| Crystal | Space group | System | Functional | Result |
|---|---|---|---|---|
| Zr2GeSiO8 | C2/m, monoclinic | - | HSE06 | computed smallest direct gap 2.977 eV |
| ordered Hg0.5Zn0.5Se | R3m, rhombohedral | - | HSE06 | computed smallest direct gap 0.590 eV |
| SrVNO2 | Ima2 | on the lattice of SrNbNO2 | HSE06 | computed smallest direct gap 2.811 eV |
| GaAl5Sb6 | Pmm2 | - | DD-PBE0 | computed smallest direct gap 1.431 eV |
| In2GaSbAs2 | Imm2, orthorhombic | - | evGW0@r2SCAN | computed smallest direct gap 0.544 eV |
| ordered AlP0.25As0.75 | P-4m2, tetragonal | - | LDA | computed smallest direct gap 1.376 eV |
| Na2CdOTe | P4/mmm, tetragonal | - | HSE06 | computed smallest direct gap 0.479 eV; median energy of the optical transitions 4.871 eV |
| ScIn2N3 | P-3m1, trigonal | under biaxial strain of -0.5% in the (0001) plane | PBE0 | computed smallest direct gap 2.923 eV |